Simulation summary

[transition-state theory on rev-vdW-DF2//r²SCAN+rVV10] amorphous SiO2 with 4.1×10¹⁴ OH/cm², reaction O-H* + Ru(PhEt)(Et-chd) → O-Ru(PhEt)(Et-chd·H)* (Ru(PhEt)(Et-chd) = (1-ethyl-1,4-cyclohexadiene)(ethylbenzene)ruthenium) at a full inhibitor layer of acetic acid (bound by AcOH + OH* → C2H3O2* + H2O; 3.4 per nm²), less one molecule per cell,, 1.45 nm² periodic slab, gas held at 10 Pa (remark: not checked against measurements; a spectator ligand has slipped on or left its metal; an unconfirmed saddle; crowded by its periodic images; one patch of a glass that a learned potential made; the slab has a lower form; with estimated vibrations): Arrhenius activation energy referenced to the adsorbed state at 250 °C = 1.73 eV, log10[k(250 °C)/s⁻¹] for the adsorbed precursor state reacting = -3.6, log10 of the gross forward rate per site in s⁻¹ at 250 °C, not corrected for the reverse reaction = -12.5
[transition-state theory on optB88-vdW//r²SCAN+rVV10] amorphous Al2O3 with 7.2×10¹⁴ OH/cm², reaction O-H* + Si(nPr)Cl3 → O-Si(nPr)Cl2* + HCl (Si(nPr)Cl3 = trichloro(propyl)silane), 1.11 nm² periodic slab, gas held at 10 Pa (remark: r2SCAN+rVV10 missed its lab check on sticking probabilities; includes a surface proton's move; one patch of a glass that a learned potential made; other bonds change too; the slab has a lower form): Arrhenius activation energy referenced to the adsorbed state at 250 °C = 0.09 eV, log10[k(250 °C)/s⁻¹] for the adsorbed precursor state reacting = 11.6
[transition-state theory on rev-vdW-DF2//r²SCAN+rVV10] TiN(111), with a full layer of O in the places of the next N, and H on one O in three, carrying the product of O-H* + RuCp2 → O-Ru(C5H5)* + CpH, reaction Ru(C5H5)* + H2 → RuH* + CpH, 0.93 nm² cell, gas at 10 Pa (remark: not checked against measurements; a higher saddle may lie on the way; an unconfirmed saddle; its electronic state is in doubt; the saddle covers only an earlier part of the step; with estimated vibrations): Arrhenius activation energy referenced to the adsorbed state at 250 °C = 2.00 eV, log10[k(250 °C)/s⁻¹] for the adsorbed precursor state reacting = -7.6, log10 of the reaction probability at 250 °C = -27.2
[transition-state theory on rev-vdW-DF2//r²SCAN+rVV10] amorphous Si3N4 with surface densities of 4.3 NH2 and 4.3 NH per nm², reaction N-H* + Ge2H6 → N-GeH3* + GeH4, 1.16 nm² periodic slab, gas held at 10 Pa (remark: this method missed its lab check on sticking probabilities; its edge-sharing tetrahedra may be unusually reactive; one patch of a glass that a learned potential made; the slab has a lower form): Arrhenius activation energy referenced to the adsorbed state at 250 °C = 1.33 eV, log10[k(250 °C)/s⁻¹] for the adsorbed precursor state reacting = -0.5, log10(k_−1/s⁻¹) for the reverse step at 250 °C = 0.6, log10 of the reaction probability at 250 °C = -13.6
[transition-state theory on rev-vdW-DF2//r²SCAN+rVV10] bare Ru(0001) slab, reaction [C2H3O2]* + MoO2Cl2 → Cl* + [C2H3O2]MoO2Cl* at a full inhibitor layer of acetic acid (bound by AcOH → C2H3O2* + ½ H2; 7.6 per nm²), less one molecule per cell,, 1.57 nm² periodic slab, gas held at 10 Pa (remark: not checked against measurements; from a constrained structure, not a true saddle; the adsorbed precursor is ionized, so this holds only at about one per cell; the top may be a constrained point on the way into the layer; with estimated vibrations): Arrhenius activation energy referenced to the adsorbed state at 400 °C = 0.31 eV, log10[k(400 °C)/s⁻¹] for the adsorbed precursor state reacting = 9.9, log10 of the gross forward rate per site in s⁻¹ at 400 °C, not corrected for the reverse reaction = 1.2
[transition-state theory on rev-vdW-DF2//r²SCAN+rVV10] adsorbate-free Ge(100) with p(2×2) dimer buckling, reaction SiHCl3 → SiHCl2* + Cl*, 1.28 nm² periodic slab, gas held at 10 Pa (remark: this method missed its lab check on sticking probabilities; a lower path may exist): Arrhenius activation energy referenced to the adsorbed state at 250 °C = 0.43 eV, log10[k(250 °C)/s⁻¹] for the adsorbed precursor state reacting = 8.0, log10(k_−1/s⁻¹) for the reverse step at 250 °C = -1.2, log10 of the gross forward rate per site in s⁻¹ at 250 °C, not corrected for the reverse reaction = -0.8
[transition-state theory on optB88-vdW//r²SCAN+rVV10] bare W(110) slab, reaction Si2Cl6 → Si2Cl5* + Cl* at a full inhibitor layer of butanethiol (bound by BuSH → C4H9* + S* + ½ H2; 2.7 per nm²), 1.48 nm² periodic slab, gas held at 10 Pa (remark: not checked against measurements; an unconfirmed saddle; with estimated vibrations): Arrhenius activation energy referenced to the adsorbed state at 400 °C = 0.88 eV, log10[k(400 °C)/s⁻¹] for the adsorbed precursor state reacting = 5.9, log10(k_−1/s⁻¹) for the reverse step at 400 °C = 8.6, log10 of the gross forward rate per site in s⁻¹ at 400 °C, not corrected for the reverse reaction = -1.6
[transition-state theory on rev-vdW-DF2//r²SCAN+rVV10] bare Cu(110) slab, reaction BuSH → SBu* + H* (by S-H scission; BuSH = butanethiol), 1.08 nm² periodic slab, gas held at 10 Pa (remark: this method missed its lab check on sticking probabilities): Arrhenius activation energy referenced to the adsorbed state at 250 °C = 0.22 eV, log10[k(250 °C)/s⁻¹] for the adsorbed precursor state reacting = 10.9, log10(k_−1/s⁻¹) for the reverse step at 250 °C = 3.9, log10 of the reaction probability at 250 °C = 0.0
[transition-state theory on optB88-vdW//r²SCAN+rVV10] amorphous HfO2 with 6.7×10¹⁴ OH/cm², reaction O-H* + HfCl4 → O-HfCl3* + HCl at a full inhibitor layer of aniline (bound by aniline + OH* → C6H6N* + H2O; 4.2 per nm²), less one molecule per cell,, 1.19 nm² periodic slab, gas held at 10 Pa (remark: not checked against measurements; from a constrained structure, not a true saddle; one patch of a glass that a learned potential made; the top may be a constrained point on the way into the layer; with estimated vibrations): Arrhenius activation energy referenced to the adsorbed state at 250 °C = 0.35 eV, log10[k(250 °C)/s⁻¹] for the adsorbed precursor state reacting = 10.1, log10 of the reaction probability at 250 °C = -1.5
[transition-state theory on optB88-vdW//r²SCAN+rVV10] bare Mo(110) slab, reaction [C4H9O3P]H* + MoCl5 → [C4H9O3P]MoCl4* + HCl at a full inhibitor layer of butylphosphonic acid (bound by BuPO3H2 → PC4H10O3* + ½ H2; 5.9 per nm²), 1.54 nm² periodic slab, gas held at 10 Pa (remark: not checked against measurements; each molecule is taken to wait as the bound ion; from a constrained structure, not a true saddle; the adsorbed precursor is ionized, so this holds only at about one per cell; with estimated vibrations): Arrhenius activation energy referenced to the adsorbed state at 400 °C = 4.92 eV, log10[k(400 °C)/s⁻¹] for the adsorbed precursor state reacting = -24.8
[transition-state theory on r²SCAN+rVV10] amorphous TiO2 with 4.1 OH per nm², reaction O-H* + Hf(NMe2)4 → O-Hf(NMe2)3* + HNMe2 (Hf(NMe2)4 = tetrakis(dimethylamido)hafnium) at a full inhibitor layer of 3-hexyne (bound by hexyne + H* → C6H11*; 2.7 per nm²), 1.46 nm² cell, gas at 10 Pa (remark: not checked against measurements; an unconfirmed saddle; one patch of a glass that a learned potential made; with estimated vibrations): Arrhenius activation energy referenced to the adsorbed state at 250 °C = 0.77 eV, base-10 logarithm of the Arrhenius A factor for reaction from the adsorbed precursor state in s⁻¹ at 250 °C = 8.7, log10[k(250 °C)/s⁻¹] for the adsorbed precursor state reacting = 1.3, log10 of the reaction probability at 250 °C = -12.4
[transition-state theory on rev-vdW-DF2//r²SCAN+rVV10] 2×1-reconstructed Si(100) with both atoms of each dimer terminated by one Cl apiece, reaction GeCl4 → GeCl3* + Cl* (opening one of the surface's Si-Si bonds), 1.18 nm² periodic slab, gas held at 10 Pa (remark: this method missed its lab check on sticking probabilities; a higher saddle may lie on the way; its electronic state is in doubt; the saddle covers only part of the step): Arrhenius activation energy referenced to the adsorbed state at 250 °C = 1.90 eV, log10[k(250 °C)/s⁻¹] for the adsorbed precursor state reacting = -6.1, log10(k_−1/s⁻¹) for the reverse step at 250 °C = 8.3, log10 of the gross forward rate per site in s⁻¹ at 250 °C, not corrected for the reverse reaction = -16.2
[transition-state theory on rev-vdW-DF2//r²SCAN+rVV10] amorphous Ta2O5 with 4.7×10¹⁴ OH/cm², reaction O-H* + MoO2Cl2 → O-MoO2Cl* + HCl at a full inhibitor layer of bis(dimethylamino)dimethylsilane (bound by SiMe2(NMe2)2 + H* → SiC4H12N* + C2H7N; 3.1 per nm²), 1.27 nm² periodic slab, gas held at 10 Pa (remark: not checked against measurements; an unconfirmed saddle; one patch of a glass that a learned potential made; the slab has a lower form; with estimated vibrations): Arrhenius activation energy referenced to the adsorbed state at 400 °C = 1.53 eV, log10[k(400 °C)/s⁻¹] for the adsorbed precursor state reacting = 1.8, log10(k_−1/s⁻¹) for the reverse step at 400 °C = 12.6, log10 of the reaction probability at 400 °C = -11.1